F6LuRh (R-3)
functional: r2SCAN
remark: doubtful: two programs disagree under PBEsol
density: 5.706 g/cm³
lattice constant a: 5.235 Å
lattice constant c: 14.41 Å

NbMo2Pt (P4/mmm)
functional: r2SCAN
density: 12.44 g/cm³
mean distance to the nearest neighbour: 2.751 Å
lattice constant a: 3.890 Å
lattice constant c: 4.231 Å
mean distance from the Mo site to its 12 nearest neighbours: 2.833 Å

SrCa3Mg2Se6 (C2)
functional: r2SCAN
density: 4.027 g/cm³
mean distance to the nearest neighbour: 2.841 Å
lattice constant a: 7.209 Å
lattice constant b: 12.37 Å
lattice constant c: 7.205 Å
β of the conventional cell: 110.4 °

Ba2H2AtCl (P4mm)
functional: r2SCAN
density: 5.078 g/cm³
mean distance to the nearest neighbour: 2.906 Å
mean distance from At to its 14 nearest neighbours: 3.980 Å
mean distance from Cl to its 14 nearest neighbours: 3.680 Å